First-principles data

Crystal; Symmetry; Theory; Result
monoclinic K2RaPb4; #15; DFT-r2SCAN; "average Bader volume of K 25.3 Å3; average Bader volume of Ra 36.6 Å3; average Bader volume of Pb 47.1 Å3"
tetragonal La5PdIn4; #123; DFT-r2SCAN; "average Bader volume of La 25.4 Å3; average Bader volume of Pd 27.7 Å3; average Bader volume of In 35.2 Å3"
trigonal Sb3TeI7; #156; r²SCAN+rVV10; "average Bader volume of Sb 23.8 Å3; average Bader volume of Te 41.5 Å3; average Bader volume of I 46.0 Å3"
orthorhombic Ca2CuNiN2; #47; DFT-r2SCAN; "average Bader volume of Ca 12.7 Å3; average Bader volume of Cu 17.3 Å3; average Bader volume of Ni 18.0 Å3; average Bader volume of N 14.3 Å3"
orthorhombic La3Cu3Au2; #63; DFT-r2SCAN; "average Bader volume of La 23.6 Å3; average Bader volume of Cu 20.5 Å3; average Bader volume of Au 27.3 Å3"
Cs3In(SO4)3; R3c; DFT-r2SCAN; "average Bader volume of Cs 36.6 Å3; average Bader volume of In 11.4 Å3; average Bader volume of S 3.5 Å3; average Bader volume of O 16.8 Å3"
spinel MnCr2S4; Fd-3m; DFT-r2SCAN; "average Bader volume of Mn 14.0 Å3; average Bader volume of Cr 9.7 Å3; average Bader volume of S 23.9 Å3"
tetragonal LaMg2Ga2; #123; DFT-r2SCAN; "average Bader volume of La 25.3 Å3; average Bader volume of Mg 9.5 Å3; average Bader volume of Ga 35.5 Å3"
orthorhombic K8P2Po; #71; r²SCAN+rVV10; "average Bader volume of K 24.3 Å3; average Bader volume of P 57.4 Å3; average Bader volume of Po 68.9 Å3"
tetragonal UCoP2; #129; DFT-r2SCAN; "average Bader volume of U 19.3 Å3; average Bader volume of Co 10.5 Å3; average Bader volume of P 17.3 Å3"
monoclinic Ni(BF4)F; #15; r²SCAN+U; "average Bader volume of Ni 9.0 Å3; average Bader volume of B 1.0 Å3; average Bader volume of F 14.2 Å3"
Ba2ZrTiS6; R-3m; DFT-r2SCAN; "average Bader volume of Ba 27.4 Å3; average Bader volume of Zr 11.9 Å3; average Bader volume of Ti 8.6 Å3; average Bader volume of S 28.1 Å3"
Ba2IBrF2; P4mm; r²SCAN+rVV10; "average Bader volume of Ba 24.9 Å3; average Bader volume of I 45.6 Å3; average Bader volume of Br 37.7 Å3; average Bader volume of F 14.4 Å3"
cubic YScNiZn; #216; DFT-r2SCAN; "average Bader volume of Y 15.6 Å3; average Bader volume of Sc 12.4 Å3; average Bader volume of Ni 24.4 Å3; average Bader volume of Zn 23.2 Å3"
Mg8Pt2Cu; C2/m; DFT-r2SCAN; "average Bader volume of Mg 7.4 Å3; average Bader volume of Pt 49.8 Å3; average Bader volume of Cu 44.7 Å3"
triclinic Ag3Ga2Al4; #2; DFT-r2SCAN; "average Bader volume of Ag 19.7 Å3; average Bader volume of Ga 18.0 Å3; average Bader volume of Al 13.6 Å3"